Simulation summary

PET-OMat-S+D3(BJ) (machine-learned potential) predicts that triclinic C₅H₁₃N₃O₃ (space group P1̄) ((001) in-plane biaxial strain of +2%, no out-of-plane cell relaxation) has a strain energy per atom of 1.104 meV/atom and a mean in-plane stress (negative in compression) of 0.903 GPa. PET-MAD-S 1.6 (machine-learned potential) gives orthorhombic GaBa₂Se (space group Cmcm) (shear strain of +4.5% between the [100] and [001] directions) a strain energy per atom of 6.719 meV/atom and a tangential stress of 1.288 GPa. GFN1-xTB (tight binding) predicts that zinc-blende BeSe (ε_biax = -2% in the (111) plane) has a strain energy per atom of 10.10 meV/atom and a mean in-plane stress (negative in compression) of -4.941 GPa. r2SCAN gives orthorhombic Hg₂Cd₂MgTe₅ (space group Imm2) (ε_biax = +3% in the (001) plane) a strain energy per atom of 6.987 meV/atom and a mean in-plane stress (negative in compression) of 1.060 GPa. EAM (force field) gives L10 AlTi (uniaxial strain ∥ [110]: +2.25%) a strain energy per atom of 0.856 meV/atom and a stress along the uniaxial loading direction (positive for tension) of 0.685 GPa. PET-OMat-S (machine-learned potential) gives trigonal TiK₂N₂ (space group P3̄m1) ((0001) in-plane biaxial strain of +2.4%, no out-of-plane cell relaxation) a strain energy per atom of 10.95 meV/atom and a mean in-plane stress (negative in compression) of 3.638 GPa. PBEsol predicts that triclinic HgZn₂Te₃ (space group P1) (uniaxial strain ∥ [001]: +2.4%) has a strain energy per atom of 2.706 meV/atom and a stress along the uniaxial loading direction (positive for tension) of 1.345 GPa. PBEsol predicts that rhombohedral Al₄CuAg₂ (space group R3m) (ε_biax = -1% in the (0001) plane) has a strain energy per atom of 1.833 meV/atom and a mean in-plane stress (negative in compression) of -1.890 GPa. PET-MAD-S 1.6 (machine-learned potential) gives Al2SiO5 (space group Pnnm) (+3.6% shear strain between [100] and [001]) a strain energy per atom of 3.460 meV/atom and a tangential stress of 2.859 GPa. PET-OMat-S (machine-learned potential) predicts that tetragonal WO₃ (space group P4̄2₁m) (uniaxial [001] strain of -2.4%, laterally clamped) (remark: doubtful) has a strain energy per atom of 15.59 meV/atom and a stress along the uniaxial loading direction (positive for tension) of -14.47 GPa. SevenNet-0 (machine-learned potential) predicts that TaNb2Mo2W6 (space group Cm) (-2% biaxial strain in the (100) plane) has a strain energy per atom of 8.999 meV/atom and a mean in-plane stress (negative in compression) of -4.217 GPa. SevenNet-0 (machine-learned potential) predicts that rhombohedral SbInF₆ (space group R3̄) (ε_biax = -1.5% in the (0001) plane) (remark: doubtful: it relaxed to a cell whose proportions differ from the given one's by over 8%) has a strain energy per atom of 0.272 meV/atom and a mean in-plane stress (negative in compression) of -0.145 GPa. GAM predicts that orthorhombic Ca₂CdPBi (space group Cmc2₁) (uniaxial strain ∥ [100]: -2.25%) has a strain energy per atom of 2.989 meV/atom and a stress along the uniaxial loading direction (positive for tension) of -1.366 GPa. PBEsol gives rhombohedral Sb₄Te₃ (space group R3̄m) (shear strain of +3.6% between the [112̄0] and [0001] directions) a strain energy per atom of 5.410 meV/atom and a tangential stress of 1.559 GPa. LDA predicts that alpha-Li₃N (ε_biax = -2% in the (0001) plane) has a strain energy per atom of 4.922 meV/atom and a mean in-plane stress (negative in compression) of -3.879 GPa. SevenNet-0 (machine-learned potential) predicts that β1-Cu3Al (space group Fm-3m) (-0.75% biaxial strain in the (110) plane) has a strain energy per atom of 0.782 meV/atom and a mean in-plane stress (negative in compression) of -1.367 GPa. CHGNet 0.3.0 (machine-learned potential) gives tetragonal Np (space group P4/nmm) (ε_biax = +1% in the (001) plane) (remark: doubtful: it relaxed to a cell whose proportions differ from the given one's by over 8%) a strain energy per atom of 2.090 meV/atom and a mean in-plane stress (negative in compression) of 1.708 GPa. rev-vdW-DF2 predicts that monoclinic Bi₂Sb₂SeTe₅ (space group Cm) (shear strain of +1.5% between the [100] and [010] directions) has a strain energy per atom of 0.623 meV/atom and a tangential stress of 0.407 GPa. r2SCAN predicts that CsSrH3 (space group Pm-3m) (-1% uniaxial strain along [001]) has a strain energy per atom of 0.506 meV/atom and a stress along the uniaxial loading direction (positive for tension) of -0.470 GPa. PET-OMAD-S (machine-learned potential) predicts that trigonal Ag₂SrSeTe (space group P3m1) ((101̄0) in-plane biaxial strain of +3%, no out-of-plane cell relaxation) has a strain energy per atom of 14.47 meV/atom and a mean in-plane stress (negative in compression) of 2.808 GPa. EAM (force field) gives orthorhombic NiPdPtFe (space group Pmm2) (ε_biax = -3.6% in the (100) plane) a strain energy per atom of 20.49 meV/atom and a mean in-plane stress (negative in compression) of -7.665 GPa. r2SCAN gives tetragonal Bi₂O₂Te (space group I4/mmm) (shear strain of +4.5% between the [100] and [001] directions) a strain energy per atom of 3.063 meV/atom and a tangential stress of 1.105 GPa. PET-OMat-S (machine-learned potential) predicts that hexagonal Zr₃Hf₃GeSi₂ (space group P6̄2m) ((112̄0) in-plane biaxial strain of +1.5%, no out-of-plane cell relaxation) has a strain energy per atom of 7.426 meV/atom and a mean in-plane stress (negative in compression) of 3.953 GPa. r2SCAN+D3(BJ) gives trigonal ordered HfS₀.₅Se₁.₅ (space group P3m1) (ε_biax = -3% in the (0001) plane) (remark: doubtful) a strain energy per atom of 23.47 meV/atom.